DFT results

A (12-38) slab of rhombohedral TiTaRe2 (R-3m) was studied in DFT-PBEsol, where its γ_surf equals 3.54 J/m².
triclinic Bi3RuO7 (P-1) was studied in hybrid DFT (HSE06), where its largest atom-resolved magnetic moment equals 1.54 μB, its magnetic polarization J equals 0.00 T and its energy gain of the FM state over the most stable alternative spin configuration equals -72 meV per magnetic atom.
HfTa2Nb5 (P4/mmm) was studied in anisotropic Eliashberg theory in r2SCAN, where its anisotropic Eliashberg Tc (r2SCAN) equals 16.8 K.
rhombohedral Ca4CrV3O12 (R-3) was studied in r2SCAN+U, where its average volume per atom equals 12.4 Å³/atom.